DFT results

Q: What does r2SCAN on HSE06 geometries give for a Sc dopant on a Hf site (Sc<sub>Hf</sub>) in zircon-type hafnium silicate (q = 0, S = 1/2, approximately C1 symmetry) (remark: a lower, rearranged state exists)?
A: The sum of Hf atomic spin populations is -0.02 electrons, the sum of O atomic spin populations is 1.04 electrons, the sum of Sc atomic spin populations is 0.00 electrons and the sum of Si atomic spin populations is -0.02 electrons.

Task: estimate the DFT (r2SCAN) result for an O atom (bonded to 2 In, 1 Ga and 1 Zn; 3.24 Å from the defect) at interstitial H (charge -1; as a hydroxyl; nearest metals In at 2.5 Å, In at 2.6 Å, In at 2.7 Å, In at 2.7 Å and In at 3.0 Å) in a-In–Ga–Zn–O with cation ratio In:Ga:Zn = 10:1:1 (remark: such values missed their lab check; a learned potential made the glass; it may ionize in a larger cell; metals trap two of the electrons, and in HSE06 such forms are almost never as stable as charge +1; includes a lasting rearrangement of the glass).
Answer: oxygen-17 quadrupolar coupling C_Q -0.99 MHz and quadrupolar asymmetry 0.76

Task: estimate the hybrid DFT (HSE06) result for an As vacancy near the interface of In<sub>0.5</sub>Ga<sub>0.5</sub>As strained in-plane to the InP(001) lattice (at a depth of 9.6 Å in the In<sub>0.5</sub>Ga<sub>0.5</sub>As from interface 2, with 2 Ga + 2 In as nearest neighbors) (remark: one site in one model).
Answer: net spin moment, q = +3 0.00 Bohr magnetons and shortest In-In distance across the vacancy in charge state +3 4.98 Å

Task: estimate the ωB97M-V//ωB97X-D3(BJ) result for the gas-phase abstraction pathway from RhH(PF<sub>3</sub>)<sub>4</sub> + CH<sub>3</sub> to Rh(PF<sub>3</sub>)<sub>4</sub> + CH<sub>4</sub> (remark: this method missed its lab check on transition metals' reaction enthalpies).
Answer: molar reaction enthalpy Δ<sub>r</sub>H at T = 298 K -120.2 kJ/mol, reaction free energy ΔG at 100 °C and 1 bar -123.7 kJ/mol, reaction free energy ΔG at 200 °C and 1 bar -124.2 kJ/mol, reaction free energy ΔG at 300 °C and 1 bar -124.4 kJ/mol and reaction free energy ΔG at 400 °C and 1 bar -124.4 kJ/mol

Q: What does hybrid DFT (HSE06) give for the complex formed by the C interstitial and a substitutional Au impurity (C<sub>i</sub>–Au<sub>Si</sub>) in diamond cubic silicon (Fd-3m) (total magnetic moment 2 μB for q = +1 and 1 μB for q = 0) (remark: the same atoms are lower as another defect; the spin is unsure)?
A: The charge-state transition level (+/0) referenced to the VBM is 0.13 eV and the charge-state transition level (+/0) under the CBM is 1.01 eV.

Q: What does HISS give for a Si vacancy with added 2 H near the interface of nitrided SiO2 on 4H-SiC(11-20) (d = 2.2 Å into 4H-SiC from interface 1) (remark: one site in one model; a metastable level in HSE06; the passivant doesn't stay bonded at the defect; the defect moves or rebonds away from this site; includes a wider rearrangement of the stack; its rebonding leaves an atom further out short of a bond; its depth differs with its charge; the same calculation in HSE06 missed its lab check)?
A: The trap energy E<sub>T</sub> − E<sub>V</sub> for the +4/+3 transition, with E<sub>V</sub> of 4H-SiC is 0.76 eV.

Task: estimate the DFT (r2SCAN) result for interstitial B at the coincidence interface of tetragonal MoSi2(110) with bcc Ta(110) (energetically preferred interstitial position, 1.06 nm² per solute atom, surface-cell ratio 3:7, rotation angle 24.7°, 1.4% and -3.1% strain applied to Ta) (remark: not checked against measurements; an idealized interface, with no sites tried inside the Ta).
Answer: segregation energy, E<sub>seg</sub>, with the solute at an interstitial site in bulk MoSi<sub>2</sub> as reference (negative for attraction) -2.24 eV

Task: estimate the harmonic transition-state theory on r2SCAN+rVV10//rev-vdW-DF2 result for the reaction ScCp2Cl* → Sc(cyclo[CCHCHCHCH])CpCl* + H* on Al/Sc-terminated Al3Sc(111) precovered with 15.3 Al per nm² (simulation cell of 2.03 nm² in the surface plane) (remark: the same calculation in rev-vdW-DF2 missed its lab check on clean surfaces' barriers; the surface itself rearranges; the layer rearranges into a higher form than its reference, and a lower one may exist; may be too fast, as any rise to the separated fragments isn't counted).
Answer: log10 of the rate constant of the forward reaction in s⁻¹ at 200 °C -0.2, log10 of the rate constant of the forward reaction in s⁻¹ at 300 °C 2.0 and log10 of the rate constant of the forward reaction in s⁻¹ at 400 °C 3.6

Q: What does collision-limit rate theory on ωB97M-V//ωB97X-D3(BJ) give for the gas-phase reaction TiH<sub>3</sub>Cl + H<sub>2</sub> → TiH<sub>4</sub> + HCl (remark: this method missed its lab check on rates; no saddle was found, and the real rate may be far lower)?
A: The upper bound on log10(k<sub>∞</sub>/cm³ molecule⁻¹ s⁻¹) at 100 °C is -36.5, the upper bound on log10(k<sub>∞</sub>/cm³ molecule⁻¹ s⁻¹) at 200 °C is -30.6, the upper bound on log10(k<sub>∞</sub>/cm³ molecule⁻¹ s⁻¹) at 300 °C is -26.8 and the upper bound on log10(k<sub>∞</sub>/cm³ molecule⁻¹ s⁻¹) at 400 °C is -24.1.

Q: What does HSE06 ΔSCF on r2SCAN+rVV10 geometries give for a Cl atom (in Cl3Ti; bonded to Ti, and to 2 Hf of the surface) of the adsorbed product of the step TiCl3* → TiCl2* + Cl* (earlier: TiCl4 dissociates at its bond to Cl) on bare monoclinic HfO2(-111) (coverage 0.76 per nm²) (remark: its lab check passed, but had no case like this; the product may have lower forms)?
A: The binding energy E<sub>b</sub> of the chlorine 2p3/2 level with respect to the vacuum level of the surface without adsorbates (calibrated to one measured line) is 203.80 eV.

Q: What does HISS give for an Os dopant on a Ti site (Os<sub>Ti</sub>) in rutile titanium dioxide (total magnetic moment 1 μB for q = -1 and 0 μB for q = -2) (remark: the spin is unsure; depends on the cell's size)?
A: The mass-weighted atomic displacement between the relaxed -1 and -2 charge states is 2.25 amu^½ Å and the largest shift in atomic position between the relaxed -1 and -2 charge states is 0.13 Å.

Q: What does HSE06 ΔSCF on r2SCAN+rVV10 geometries give for an F atom (bonded to Ge of the surface; F-surface Ge 1.77 Å) of reacted SF4 (split into F2S (on Ge) and 2 × F (on Ge)) on bare (100)-oriented germanium surface with asymmetric dimers in a primitive (2×2) pattern (coverage = 0.78/nm2) (remark: not checked against measurements; other products may be lower)?
A: The ΔBE F 1s vs. gaseous SF<sub>4</sub> reference averaged over 4 F atoms bonded to S is -5.54 eV.